Computed values

rhombohedral I6 Li2 Ti1 (space group #148) was studied in PBEsol+DMFT, where its largest lasting moment of a d shell in the paramagnet equals 0.000 μB and its largest instantaneous moment of a d shell equals 1.381 μB. Within PBEsol+DMFT, orthorhombic Au5 Ru1 (space group #65) is found to have a largest lasting moment of a d shell in the paramagnet of 1.025 μB, a largest instantaneous moment of a d shell of 1.788 μB and a mass enhancement of the quasiparticles of 1.780. Within PBEsol+DMFT, Rh4Ni (space group I4/m) is found to have a largest lasting moment of a d shell in the paramagnet of 0.235 μB, a largest instantaneous moment of a d shell of 1.310 μB and a mass enhancement of the quasiparticles of 1.400. Within PBEsol+DMFT, BaSrCrTaO6 (space group F-43m) (at 4 GPa) (remark: not the ground state) is found to have a largest lasting moment of a d shell in the paramagnet of 2.888 μB and a largest instantaneous moment of a d shell of 3.039 μB. NbPt (space group Pmma) was studied in PBEsol+DMFT, where its largest lasting moment of a d shell in the paramagnet equals 0.145 μB, its largest instantaneous moment of a d shell equals 1.743 μB and its mass enhancement of the quasiparticles equals 1.124. Within PBEsol+DMFT, TiGeSi (space group C2/c) is found to have a largest lasting moment of a d shell in the paramagnet of 0.074 μB, a largest instantaneous moment of a d shell of 1.636 μB and a mass enhancement of the quasiparticles of 1.104. Within PBEsol+DMFT, tetragonal Al3 Co4 Ge1 (space group #123) is found to have a largest lasting moment of a d shell in the paramagnet of 0.276 μB, a largest instantaneous moment of a d shell of 1.338 μB and a mass enhancement of the quasiparticles of 1.510. Within PBEsol+DMFT, monoclinic Au1 Cu2 Pd2 (space group #12) is found to have a largest lasting moment of a d shell in the paramagnet of 0.013 μB, a largest instantaneous moment of a d shell of 0.601 μB and a mass enhancement of the quasiparticles of 1.019. trigonal Hf1 P2 Pd2 (space group #164) was studied in PBEsol+DMFT, where its largest lasting moment of a d shell in the paramagnet equals 0.030 μB, its largest instantaneous moment of a d shell equals 0.801 μB and its mass enhancement of the quasiparticles equals 1.030. tetragonal Cd1 Pd1 Y2 (space group #123) was studied in PBEsol+DMFT, where its largest lasting moment of a d shell in the paramagnet equals 0.000 μB, its largest instantaneous moment of a d shell equals 0.755 μB and its mass enhancement of the quasiparticles equals 1.004. rhombohedral C1 N1 V1 Zr1 (space group #166) was studied in PBEsol+DMFT, where its largest lasting moment of a d shell in the paramagnet equals 0.268 μB, its largest instantaneous moment of a d shell equals 1.774 μB and its mass enhancement of the quasiparticles equals 1.309. TiGeN2O (space group Cc) was studied in PBEsol+DMFT, where its largest lasting moment of a d shell in the paramagnet equals 0.000 μB and its largest instantaneous moment of a d shell equals 1.276 μB. tetragonal Cl4 Cu1 Sr1 (space group #140) was studied in PBEsol+DMFT (remark: not the ground state), where its largest lasting moment of a d shell in the paramagnet equals 0.907 μB and its largest instantaneous moment of a d shell equals 0.957 μB. Within PBEsol+DMFT, tetragonal Ba1 Ni1 Sb2 V1 (space group #119) is found to have a largest lasting moment of a d shell in the paramagnet of 1.629 μB, a largest instantaneous moment of a d shell of 2.496 μB and a mass enhancement of the quasiparticles of 2.911. Within PBEsol+DMFT, orthorhombic cobalt monosilicide (space group #71) is found to have a largest lasting moment of a d shell in the paramagnet of 0.132 μB, a largest instantaneous moment of a d shell of 1.325 μB and a mass enhancement of the quasiparticles of 1.321. Within PBEsol+DMFT, D022 NbNi₃ is found to have a largest lasting moment of a d shell in the paramagnet of 0.068 μB, a largest instantaneous moment of a d shell of 1.745 μB and a mass enhancement of the quasiparticles of 1.260. KLiPdCl6 (space group P312) (-2.4% biaxial strain in the (11-20) plane) was studied in PBEsol+DMFT, where its largest lasting moment of a d shell in the paramagnet equals 0.043 μB and its largest instantaneous moment of a d shell equals 1.072 μB. FeB-type manganese monoboride (-2% biaxial strain in the (100) plane) was studied in PBEsol+DMFT, where its largest lasting moment of a d shell in the paramagnet equals 1.107 μB, its largest instantaneous moment of a d shell equals 2.179 μB and its mass enhancement of the quasiparticles equals 2.587. Within PBEsol+DMFT, tetragonal Al5 Co4 Nb1 (space group #123) is found to have a largest lasting moment of a d shell in the paramagnet of 0.205 μB, a largest instantaneous moment of a d shell of 1.716 μB and a mass enhancement of the quasiparticles of 1.364. VTi2SiC4 (space group P3m1) (-1.5% uniaxial strain along [11-20]) was studied in PBEsol+DMFT, where its largest lasting moment of a d shell in the paramagnet equals 0.142 μB, its largest instantaneous moment of a d shell equals 1.655 μB and its mass enhancement of the quasiparticles equals 1.115. Within PBEsol+DMFT, MnSbO2I (space group P21/m) (remark: not the ground state) is found to have a largest lasting moment of a d shell in the paramagnet of 4.836 μB and a largest instantaneous moment of a d shell of 4.852 μB. Within PBEsol+DMFT, monoclinic Ru1 Ta5 (space group #12) is found to have a largest lasting moment of a d shell in the paramagnet of 0.000 μB, a largest instantaneous moment of a d shell of 1.508 μB and a mass enhancement of the quasiparticles of 1.013. Within PBEsol+DMFT, monoclinic Co1 Cu1 Ta10 (space group #12) is found to have a largest lasting moment of a d shell in the paramagnet of 0.519 μB, a largest instantaneous moment of a d shell of 1.558 μB and a mass enhancement of the quasiparticles of 1.202. Within PBEsol+DMFT, Mn4Pd4Ge (space group I4/mmm) (remark: not the ground state) is found to have a largest lasting moment of a d shell in the paramagnet of 3.787 μB and a largest instantaneous moment of a d shell of 3.894 μB.